Sc3TaIr4 (I4/mmm)
functional: DFT (r2SCAN)
permittivity at 633 nm (ε1): -1.7
permittivity at 633 nm (ε2): 15

YNiF6 (P-1)
functional: r2SCAN+U
electron effective mass: 4.30 electron masses

Al8 Cd1 S16 Zn3 (R3m, No. 160)
functional: hybrid DFT (HSE06)
computed band gap with spin-orbit coupling: 3.41 eV

SnVSe2 (P-6m2)
functional: DFT (r2SCAN)
states at Fermi level with spin-orbit coupling: 0.35 per eV per atom

SrTiF6·2H2O (P21/c)
functional: r2SCAN shifted to the HSE06 gap
refractive index at 589 nm (perpendicular to the bc plane): 1.51
refractive index at 589 nm (along b): 1.51
refractive index at 589 nm (along c): 1.53

VMoRh3 (C2/c)
functional: DFT (r2SCAN)
interband ε2 (3 eV): 28
interband ε2 (5 eV): 8.1

Ce1 Ru4 Sb12 (Im-3, No. 204)
functional: DFT (r2SCAN)
electrons per atom (filled shells, Ce 5d): 2.0
band centre from the Fermi level (filled shells, Ce 5d): -2.86 eV
electrons per atom (filled shells, Ce 4f): 1.3
band centre from the Fermi level (filled shells, Ce 4f): -0.55 eV
electrons per atom (filled shells, Ru 4d): 7.6
band centre from the Fermi level (filled shells, Ru 4d): -1.94 eV

Ca3Pd7Au2 (R-3m)
functional: DFT (r2SCAN)
interband ε2 (3 eV): 9.6
interband ε2 (5 eV): 4.9

Cs1 Po2 U1 (P6₃/mmc, No. 194)
functional: r2SCAN+rVV10
nearest neighbours (U–Po): 3.28 Å
nearest neighbours (Cs–Po): 3.85 Å

Ba4 Ir1 (Fdd2, No. 43)
functional: DFT (r2SCAN)
formation energy: -0.2 eV per atom

Al1 Hf4 Si4 (C2/m, No. 12)
functional: DFT (r2SCAN)
bulk modulus: 153 GPa

Hf1 O1 Zr2 (Pnna, No. 52)
functional: DFT (r2SCAN)
states at Fermi level with spin-orbit coupling: 0.42 per eV per atom
cohesive energy with spin-orbit coupling: 6.49 eV/atom